Formula  Method  Decadic logarithm of the reaction rate constant in cm³ per molecule per second at 100 °C in the high-pressure limit  Decadic logarithm of the reaction rate constant in cm³ per molecule per second at 200 °C in the high-pressure limit  Decadic logarithm of the reaction rate constant in cm³ per molecule per second at 300 °C in the high-pressure limit  Decadic logarithm of the reaction rate constant in cm³ per molecule per second at 400 °C in the high-pressure limit
gas-phase reaction between SiH₂I₂ and SiH₃ yielding SiH₂I and SiH₃I by abstraction  transition-state theory with Eckart tunneling on r²SCAN-D4//ωB97X-D3(BJ)  -16.0  -15.5  -15.1  -14.8